According to HSE06, a Ca dopant on a Ba site (Ca<sub>Ba</sub>) in Ba<sub>3</sub>GeO<sub>5</sub> in P-43m (1/12 substitution) has a theoretical widest gap near the Fermi level of 3.701 eV and a theoretical gap between filled and empty levels of 3.701 eV. According to PBE0-1/3, a Ge dopant on a Bi site (Ge<sub>Bi</sub>) (site 2 of 3) in AgBi<sub>3</sub>O<sub>4</sub>Br<sub>2</sub> in Amm2 (1/9 substitution) has a theoretical widest gap near the Fermi level of 3.075 eV, a theoretical gap between filled and empty levels of 3.075 eV, a net spin moment of the cell of 1 μB and a largest spin moment on one atom of 0.370 μB. At the HSE06+D3(BJ) level, a Br dopant on a Cl site (Br<sub>Cl</sub>) in ZrICl in C2/m (8.33% Br doping) shows a theoretical widest gap near the Fermi level of 1.082 eV and a theoretical gap between filled and empty levels of 1.082 eV. According to r²SCAN+rVV10, a Fe dopant on a vanadium site (Fe<sub>V</sub>) in CaV<sub>2</sub>O<sub>5</sub> in Pmmn (1/8 substitution) (remark: not the ground state) has a theoretical widest gap near the Fermi level of 0.313 eV and a theoretical gap between filled and empty levels of 0.078 eV. When HfSiO4 (amorphous) is measured, the band gap is 6.0 eV. According to HISS, zircon-type HfSiO<sub>4</sub> has a theoretical widest gap near the Fermi level of 8.262 eV and a theoretical gap between filled and empty levels of 8.262 eV. According to r2SCAN, Si substituting for Ga (site 1 of 5) in Ga5Al3P3As5 in P3m1 (1 in 15) (remark: doubtful) has a theoretical widest gap near the Fermi level of 0.771 eV. Measurements on undoped BP (F-43m) find a band gap of 2.0 eV (298 K). According to HSE06, a Fe dopant on a B site (Fe<sub>B</sub>) in zinc blende BP in F-43m (1/27 substitution) has a theoretical widest gap near the Fermi level of 0.334 eV, a theoretical gap between filled and empty levels of 0.000 eV, a net spin moment of the cell of 1 μB and a largest spin moment on one atom of 1.413 μB. According to HSE06, a Bi dopant on a Te site (Bi<sub>Te</sub>) (site 2 of 3) in ordered KSbSe<sub>0.5</sub>Te<sub>1.5</sub> in P1 (1/12 substitution) has a theoretical widest gap near the Fermi level of 0.900 eV, a theoretical gap between filled and empty levels of 0.900 eV, a net spin moment of the cell of 1 μB and a largest spin moment on one atom of 0.425 μB.